First-principles data

## Sn4Pt2La3 (C2/m)
DFT (r2SCAN) results
elastic tensor component C46: 6.8 GPa

## NiZr2N (Cmcm)
DFT (r2SCAN) results
elastic tensor component C44: 67.6 GPa
elastic tensor component C55: 94.6 GPa
elastic tensor component C66: 31.0 GPa